Computed values

Crystal; Symmetry; Theory; Calculated direct band gap [eV]
SnSiO₄; No. 65; HSE06@PBE; 4.035